{"formula": "hexagonal ZnMgO₂", "sg": "P6̄m2", "case": "biaxially strained by -3% in the (0001) plane, cell otherwise fixed", "xc": "rigid-ion Morse (force field)", "energy relative to the unstrained structure [meV atom⁻¹]": 24.75, "average in-plane stress (tensile positive) [GPa]": -13.27}